pair of neutral Ar and Sn atoms in vacuum, lowest-energy electronic solution found, head-on encounter, energy as ECM by scalar-relativistic r2SCAN (remark: not checked against measurements) -> distance of closest approach (at 1 eV) 2.304 Å, distance of closest approach (at 3 eV) 2.036 Å, distance of closest approach (at 10 eV) 1.724 Å, distance of closest approach (at 30 eV) 1.434 Å, distance of closest approach (at 100 eV) 1.109 Å, distance of closest approach (at 300 eV) 0.833 Å
an isolated pair of neutral Cu and Ru atoms, lowest electronic state found, head-on collision, by centre-of-mass energy by scalar-relativistic Hartree-Fock (remark: not checked against measurements) -> distance of closest approach (at 1000 eV) 0.607 Å, distance of closest approach (at 3000 eV) 0.4339 Å
pair of neutral Zn and Pt atoms in vacuum, lowest-energy electronic solution found, head-on encounter, energy as ECM by scalar-relativistic PBE0 (remark: not checked against measurements) -> distance of closest approach (at 300 eV) 0.888 Å, distance of closest approach (at 1000 eV) 0.663 Å, distance of closest approach (at 3000 eV) 0.4897 Å
pair of neutral Be and Mn atoms in vacuum, lowest-energy electronic solution found, head-on encounter, energy as ECM by scalar-relativistic CCSD(T) (remark: not checked against measurements; less sure, as one determinant describes the pair poorly) -> distance of closest approach (at 3 eV) 1.619 Å
pair of neutral Be and Na atoms in vacuum, lowest-energy electronic solution found, head-on encounter, energy as ECM by scalar-relativistic MP2 (remark: not checked against measurements) -> distance of closest approach (at 1000 eV) 0.2092 Å, distance of closest approach (at 3000 eV) 0.1113 Å
an isolated pair of neutral Ti and Mn atoms, lowest electronic state found, head-on collision, by centre-of-mass energy by scalar-relativistic ωB97M-V (remark: not checked against measurements) -> distance of closest approach (at 1 eV) 1.717 Å, distance of closest approach (at 3 eV) 1.468 Å, distance of closest approach (at 10 eV) 1.266 Å, distance of closest approach (at 30 eV) 1.092 Å, distance of closest approach (at 100 eV) 0.877 Å, distance of closest approach (at 300 eV) 0.689 Å
pair of neutral Si and Nb atoms in vacuum, lowest-energy electronic solution found, head-on encounter, energy as ECM by scalar-relativistic PBE0 (remark: not checked against measurements) -> distance of closest approach (at 1000 eV) 0.518 Å, distance of closest approach (at 3000 eV) 0.3457 Å
pair of neutral Rb and Au atoms in vacuum, lowest-energy electronic solution found, head-on encounter, energy as ECM by scalar-relativistic PBE0 (remark: not checked against measurements) -> distance of closest approach (at 1 eV) 2.073 Å, distance of closest approach (at 3 eV) 1.949 Å, distance of closest approach (at 10 eV) 1.725 Å, distance of closest approach (at 30 eV) 1.479 Å, distance of closest approach (at 100 eV) 1.199 Å, distance of closest approach (at 300 eV) 0.958 Å
pair of neutral Al and Y atoms in vacuum, lowest-energy electronic solution found, head-on encounter, energy as ECM by scalar-relativistic ωB97M-V (remark: not checked against measurements) -> distance of closest approach (at 1000 eV) 0.507 Å, distance of closest approach (at 3000 eV) 0.3319 Å
an isolated pair of neutral Co and Ni atoms, lowest electronic state found, head-on collision, by centre-of-mass energy by scalar-relativistic LDA (remark: not checked against measurements) -> distance of closest approach (at 1000 eV) 0.523 Å, distance of closest approach (at 3000 eV) 0.3729 Å
pair of neutral Na and Pb atoms in vacuum, lowest-energy electronic solution found, head-on encounter, energy as ECM by scalar-relativistic LDA (remark: not checked against measurements) -> distance of closest approach (at 300 eV) 0.788 Å, distance of closest approach (at 1000 eV) 0.552 Å, distance of closest approach (at 3000 eV) 0.3804 Å
pair of neutral Ge and Rb atoms in vacuum, lowest-energy electronic solution found, head-on encounter, energy as ECM by scalar-relativistic PBE0 (remark: not checked against measurements) -> distance of closest approach (at 1 eV) 2.260 Å, distance of closest approach (at 3 eV) 2.033 Å, distance of closest approach (at 10 eV) 1.706 Å, distance of closest approach (at 30 eV) 1.408 Å, distance of closest approach (at 100 eV) 1.094 Å, distance of closest approach (at 300 eV) 0.833 Å
pair of neutral Cr and Te atoms in vacuum, lowest-energy electronic solution found, head-on encounter, energy as ECM by scalar-relativistic LDA (remark: not checked against measurements) -> distance of closest approach (at 1000 eV) 0.613 Å, distance of closest approach (at 3000 eV) 0.4348 Å
an isolated pair of neutral O and La atoms, lowest electronic state found, head-on collision, by centre-of-mass energy by scalar-relativistic r2SCAN (remark: not checked against measurements; the basis may hold a barely bound electron too tightly) -> distance of closest approach (at 3000 eV) 0.3123 Å
an isolated pair of neutral Ag and In atoms, lowest electronic state found, head-on collision, by centre-of-mass energy by scalar-relativistic LDA (remark: not checked against measurements) -> distance of closest approach (at 1 eV) 1.960 Å, distance of closest approach (at 3 eV) 1.873 Å, distance of closest approach (at 10 eV) 1.699 Å, distance of closest approach (at 30 eV) 1.487 Å, distance of closest approach (at 100 eV) 1.220 Å, distance of closest approach (at 300 eV) 0.964 Å
pair of neutral F and Nb atoms in vacuum, lowest-energy electronic solution found, head-on encounter, energy as ECM by scalar-relativistic r2SCAN (remark: not checked against measurements) -> distance of closest approach (at 1 eV) 1.393 Å, distance of closest approach (at 3 eV) 1.348 Å, distance of closest approach (at 10 eV) 1.239 Å, distance of closest approach (at 30 eV) 1.074 Å, distance of closest approach (at 100 eV) 0.853 Å, distance of closest approach (at 300 eV) 0.659 Å
pair of neutral Na and Tc atoms in vacuum, lowest-energy electronic solution found, head-on encounter, energy as ECM by scalar-relativistic LDA (remark: not checked against measurements) -> distance of closest approach (at 1000 eV) 0.4897 Å, distance of closest approach (at 3000 eV) 0.3215 Å
an isolated pair of neutral Ru and La atoms, lowest electronic state found, head-on collision, by centre-of-mass energy by scalar-relativistic MP2 (remark: not checked against measurements; far from CCSD(T), as second order isn't enough) -> distance of closest approach (at 10 eV) 1.534 Å
system of two uncharged Co atoms in free space, lowest-energy electronic solution found, head-on encounter, energy as ECM by scalar-relativistic PBE0 (remark: not checked against measurements) -> distance of closest approach (at 1 eV) 1.697 Å, distance of closest approach (at 3 eV) 1.555 Å, distance of closest approach (at 10 eV) 1.353 Å, distance of closest approach (at 30 eV) 1.144 Å, distance of closest approach (at 100 eV) 0.916 Å, distance of closest approach (at 300 eV) 0.712 Å
pair of neutral S and As atoms in vacuum, lowest-energy electronic solution found, head-on encounter, energy as ECM by scalar-relativistic ωB97M-V (remark: not checked against measurements) -> distance of closest approach (at 1 eV) 1.592 Å, distance of closest approach (at 3 eV) 1.539 Å, distance of closest approach (at 10 eV) 1.417 Å, distance of closest approach (at 30 eV) 1.235 Å, distance of closest approach (at 100 eV) 0.969 Å, distance of closest approach (at 300 eV) 0.722 Å
an isolated pair of neutral Y and Cs atoms, lowest electronic state found, head-on collision, by centre-of-mass energy by scalar-relativistic PBE0 (remark: not checked against measurements) -> distance of closest approach (at 1 eV) 2.555 Å, distance of closest approach (at 3 eV) 2.288 Å, distance of closest approach (at 10 eV) 1.959 Å, distance of closest approach (at 30 eV) 1.638 Å, distance of closest approach (at 100 eV) 1.286 Å, distance of closest approach (at 300 eV) 0.979 Å
an isolated pair of neutral Mg and Au atoms, lowest electronic state found, head-on collision, by centre-of-mass energy by scalar-relativistic MP2 (remark: not checked against measurements) -> distance of closest approach (at 1 eV) 1.855 Å, distance of closest approach (at 3 eV) 1.747 Å, distance of closest approach (at 10 eV) 1.547 Å, distance of closest approach (at 30 eV) 1.312 Å, distance of closest approach (at 100 eV) 1.041 Å, distance of closest approach (at 300 eV) 0.791 Å
an isolated pair of neutral B and Se atoms, lowest electronic state found, head-on collision, by centre-of-mass energy by scalar-relativistic MP2 (remark: not checked against measurements) -> distance of closest approach (at 1 eV) 1.320 Å, distance of closest approach (at 3 eV) 1.276 Å, distance of closest approach (at 10 eV) 1.170 Å, distance of closest approach (at 30 eV) 1.004 Å, distance of closest approach (at 100 eV) 0.755 Å, distance of closest approach (at 300 eV) 0.540 Å
pair of neutral Ru and I atoms in vacuum, lowest-energy electronic solution found, head-on encounter, energy as ECM by scalar-relativistic LDA (remark: not checked against measurements) -> distance of closest approach (at 1 eV) 1.885 Å, distance of closest approach (at 3 eV) 1.822 Å, distance of closest approach (at 10 eV) 1.679 Å, distance of closest approach (at 30 eV) 1.481 Å, distance of closest approach (at 100 eV) 1.221 Å, distance of closest approach (at 300 eV) 0.968 Å
pair of neutral Co and Rb atoms in vacuum, lowest-energy electronic solution found, head-on encounter, energy as ECM by scalar-relativistic Hartree-Fock (remark: not checked against measurements) -> distance of closest approach (at 3000 eV) 0.404 Å
pair of neutral Ca and Ni atoms in vacuum, lowest-energy electronic solution found, head-on encounter, energy as ECM by scalar-relativistic Hartree-Fock (remark: not checked against measurements) -> distance of closest approach (at 10 eV) 1.532 Å, distance of closest approach (at 30 eV) 1.196 Å, distance of closest approach (at 100 eV) 0.915 Å, distance of closest approach (at 300 eV) 0.700 Å, distance of closest approach (at 1000 eV) 0.508 Å, distance of closest approach (at 3000 eV) 0.3397 Å
pair of neutral Si and Sn atoms in vacuum, lowest-energy electronic solution found, head-on encounter, energy as ECM by scalar-relativistic ωB97M-V (remark: not checked against measurements) -> distance of closest approach (at 1 eV) 1.856 Å, distance of closest approach (at 3 eV) 1.754 Å, distance of closest approach (at 10 eV) 1.554 Å, distance of closest approach (at 30 eV) 1.308 Å, distance of closest approach (at 100 eV) 1.022 Å, distance of closest approach (at 300 eV) 0.791 Å
pair of neutral Zr and Re atoms in vacuum, lowest-energy electronic solution found, head-on encounter, energy as ECM by scalar-relativistic PBE0 (remark: not checked against measurements; lacks spin-orbit coupling, which matters here) -> distance of closest approach (at 1 eV) 1.697 Å, distance of closest approach (at 3 eV) 1.641 Å, distance of closest approach (at 10 eV) 1.525 Å, distance of closest approach (at 30 eV) 1.369 Å, distance of closest approach (at 100 eV) 1.153 Å
pair of neutral Al and Hg atoms in vacuum, lowest-energy electronic solution found, head-on encounter, energy as ECM by scalar-relativistic MP2 (remark: not checked against measurements) -> distance of closest approach (at 1 eV) 2.128 Å, distance of closest approach (at 3 eV) 1.904 Å, distance of closest approach (at 10 eV) 1.618 Å, distance of closest approach (at 30 eV) 1.347 Å, distance of closest approach (at 100 eV) 1.062 Å, distance of closest approach (at 300 eV) 0.816 Å
pair of neutral Sc and Ti atoms in vacuum, lowest-energy electronic solution found, head-on encounter, energy as ECM by scalar-relativistic CCSD(T) (remark: not checked against measurements) -> distance of closest approach (at 1 eV) 1.761 Å, distance of closest approach (at 3 eV) 1.628 Å, distance of closest approach (at 10 eV) 1.425 Å, distance of closest approach (at 30 eV) 1.201 Å, distance of closest approach (at 100 eV) 0.930 Å, distance of closest approach (at 300 eV) 0.705 Å
pair of neutral Al and Pb atoms in vacuum, lowest-energy electronic solution found, head-on encounter, energy as ECM by scalar-relativistic CCSD(T) (remark: not checked against measurements; lacks spin-orbit coupling, which matters here) -> distance of closest approach (at 1 eV) 2.007 Å, distance of closest approach (at 3 eV) 1.872 Å, distance of closest approach (at 10 eV) 1.632 Å, distance of closest approach (at 30 eV) 1.363 Å, distance of closest approach (at 100 eV) 1.070 Å
pair of neutral Ge and Se atoms in vacuum, lowest-energy electronic solution found, head-on encounter, energy as ECM by scalar-relativistic ωB97M-V (remark: not checked against measurements) -> distance of closest approach (at 1 eV) 1.644 Å, distance of closest approach (at 3 eV) 1.593 Å, distance of closest approach (at 10 eV) 1.471 Å, distance of closest approach (at 30 eV) 1.286 Å, distance of closest approach (at 100 eV) 1.030 Å, distance of closest approach (at 300 eV) 0.809 Å